Simulation summary

Formula & Symmetry & Case & Theory & Remark & Result & expt. \\
\hline
AuNiBi2 & P-3m1 & (10-10) surface, 3.8 Å film & DFT-HSE06 & doubtful: it includes the strain energy of another functional's geometry & surface energy σ 0.34 J m⁻² & - \\
intermetallic TiAu2Zn2 & Cmcm, orthorhombic & neutral Ti-on-Au antisite (Ti_Au) (next to 2 Au, 2 Ti and 8 Zn), cell size N_atoms = 30 & DFT (LDA) & - & density of electronic states g(E) within roughly 0.4 eV on either side of the Fermi level 0.609 states/eV per atom & - \\
α-cristobalite SiO2 (001) surface & P41212, tetragonal & 10.6 Å thick & PET-MAD-S 1.6 (machine-learned potential) & - & surface energy σ 2.17 J m⁻² & SiO2 (amorphous): mean surface energy 0.259 J/m² (296 K, surface in air, HF solution calorimetry) \\
intermetallic UNi4Zn & F-43m, cubic & In substituting for Zn (In_Zn), site fraction 1/4 & DFT-r2SCAN & - & density of electronic states g(E) within roughly 0.4 eV on either side of the Fermi level 1.362 states/eV per atom & - \\
BaMnP2Se8 & P-3, trigonal & - & DFT-HSE06 & doubtful: the gap is so narrow that the bands may be crossed or inverted & computed bandgap 0.12 eV & - \\
δ-SrSiO3 & - & Y substituting for Sr (Y_Sr) (site 3 of 3), site fraction 1/6 & DFT (LDA) & doubtful: it includes the strain energy of another functional's geometry & substitutional energy 1.43 eV & - \\
2H β-CuCNS & - & Ni substituting for Cu (Ni_Cu), site fraction 1/8 & DFT-HSE06 & - & computed gap between the highest occupied and lowest unoccupied levels 1.280 eV; net μ_spin per cell 1 μB; max. atomic spin moment ms 0.918 μB & - \\
zirconium fluoride (ZrF4) & Ccce, orthorhombic & ultrathin sheet, 1-layer & r²SCAN+D3(BJ) & - & CBM effective mass 2.54 m₀ & - \\
intermetallic Hf4Ir3Zn & I4/mmm, tetragonal & neutral Ir-on-Zn antisite (Ir_Zn), cell size N_atoms = 32 & DFT-PBEsol & - & density of electronic states g(E) within roughly 0.4 eV on either side of the Fermi level 0.640 states/eV per atom & - \\
FeSi-type RuSi & - & Ir substituting for Ru (Ir_Ru), 6.25% Ir substitution & DFT-r2SCAN & - & a-axis lattice constant 4.710 Å; average distance from the dopant site to its 13 nearest neighbors 2.709 Å; change in average atomic volume 0.341 % & - \\
WAs2 & C2/m & Br substituting for As (6-fold site), 8.33% Br & DFT-r2SCAN & - & density of electronic states g(E) within roughly 0.4 eV on either side of the Fermi level 0.449 states/eV per atom & - \\
intermetallic Ag4Zn3 & I4/mmm, tetragonal & - & DFT-r2SCAN & - & a-axis lattice constant 3.041 Å; c 23.92 Å & - \\
RbSrSb & P4/nmm & - & DFT-PBEsol & - & computed direct band gap 1.218 eV & - \\
magnesium iridium zinc silicide (Mg3Ir2ZnSi2) & Cm, monoclinic & - & vdW-DF2 & - & density of electronic states g(E) within roughly 0.4 eV on either side of the Fermi level 0.235 states/eV per atom & - \\
intermetallic MgAu5Al2 & Cmmm, orthorhombic & - & DFT-PBEsol & doubtful: it relaxed to a cell whose proportions differ from the given one's by over 8% & formation enthalpy -0.37 eV per atom & - \\
Be2ZnCdSTe3 & C2 & - & DFT-PBEsol & - & mh* (harmonic average over directions) 0.284 m₀; mixing energy relative to Be2Cd2STe3 and Be2Zn2STe3 in the Pmm2 structure 4.694 meV/atom & - \\